AlNi (space group No. 221), copper diffusing by the vacancy mechanism, on the Al sublattice, in a pair with one Al vacancy by PBEsol on r2SCAN geometries (remark: not checked against measurements; activation energies built on it missed their lab check) => migration barrier (in all three dimensions) 2.47 eV, top of the highest hop in which the guest moves (above the lowest guest-vacancy pair) 2.47 eV
NV (space group No. 187), ruthenium diffusing by the vacancy mechanism, on the V sublattice, in a pair with one V vacancy by optB86b-vdW on r2SCAN geometries (remark: not checked against measurements; activation energies built on it missed their lab check) => migration barrier (along [001]) 2.92 eV, upper bound on the migration barrier (in all three dimensions) 3.41 eV, top of the highest hop in which the guest moves (above the lowest guest-vacancy pair) 1.40 eV